Calculated properties

A lutetium-for-scandium substitution in rock-salt ScSe (substitution level 1/16) was studied in PBEsol, where its DOS within ~0.4 eV of EF equals 0.611 states/eV per atom.

A tin-for-tantalum substitution (site 1 of 2) in HfTa2MoC4 (I-4m2, #119) (10% Sn doping) was studied in HSE06, where its DOS within ~0.4 eV of EF equals 0.256 states/eV per atom.

Within r2SCAN+D3(BJ), a chlorine-for-oxygen substitution (2-fold site) in PdHgRh2O6 (Cmmm, #65) (substitution level 1/18) is found to have a DOS within ~0.4 eV of EF of 0.597 states/eV per atom.

Hf4GaN2 (P2_1/m, #11) was studied in HSE06, where its DOS within ~0.4 eV of EF equals 0.280 states/eV per atom.

P substituting for O (4-fold site) in PtAgBi2O6 (R3) (1 in 18) was studied in mBEEF (remark: doubtful: the average over energy may be far from the value at the Fermi level itself, and can even change the other way), where its DOS within ~0.4 eV of EF equals 0.255 states/eV per atom.

Within r2SCAN, the neutral palladium vacancy in CePdSb2 (P4/nmm, #129) (32-atom host supercell) is found to have a DOS within ~0.4 eV of EF of 1.687 states/eV per atom.

La2Ir3AgSb4 (C222) was studied in r2SCAN, where its DOS within ~0.4 eV of EF equals 0.445 states/eV per atom.

Ta3W3Mo2 (Amm2) was studied in SOGGA, where its DOS within ~0.4 eV of EF equals 0.591 states/eV per atom.

Within OFR2, PdZrMoSe6 (Cm, #8) is found to have a DOS within ~0.4 eV of EF of 0.290 states/eV per atom.

A chlorine-for-oxygen substitution in tetragonal CuRh2O4 (substitution level 1/16) was studied in PBEsol, where its DOS within ~0.4 eV of EF equals 0.828 states/eV per atom, its total magnetic moment per cell equals 0.001 Bohr magnetons and its largest local magnetic moment (spin contribution) equals 0.000 Bohr magnetons.

Ba3ScFe2O9 (P-3m1, #164) was studied in AM05, where its DOS within ~0.4 eV of EF equals 0.295 states/eV per atom, its spin polarisation near the Fermi level equals -2.66 % and its largest local magnetic moment (spin contribution) equals 2.587 Bohr magnetons.

LaMnOTe2 (C2/m, #12) was studied in PBEsol (remark: not the ground state), where its DOS within ~0.4 eV of EF equals 0.402 states/eV per atom and its largest local magnetic moment (spin contribution) equals 3.774 Bohr magnetons.

Within HSE06, Mo substituting for Si (12-fold site) in TiSi2 (C2/c) (1 in 20) is found to have a DOS within ~0.4 eV of EF of 0.262 states/eV per atom.

Neutral antisite phosphorus on the chlorine sublattice in La5Cu4P4O4Cl2 (I4/mmm, #139) (38-atom host supercell) was studied in r2SCAN+SOC (remark: doubtful: a missing or small moment may come from starting with too little spin, or none), where its DOS within ~0.4 eV of EF equals 0.376 states/eV per atom.

Within PBEsol, BaSrNiSbO6 (F-43m, #216) is found to have a DOS within ~0.4 eV of EF of 0.318 states/eV per atom, a shear modulus (VRH average) of 93.90 GPa, an isotropic Young's modulus in the Voigt–Reuss–Hill (VRH) scheme of 234.9 GPa, a maximum phonon frequency at Γ (simulation cell) of 669.4 cm⁻¹, a νH of 0.251 and a longitudinal sound velocity vl (polycrystalline) of 6.469 km s⁻¹.

Sc3VIr12 (Im-3m) was studied in SOGGA, where its DOS within ~0.4 eV of EF equals 0.863 states/eV per atom and its mixing energy relative to VIr3 and ScIr3 in the Pm-3m structure equals -9.821 meV/atom.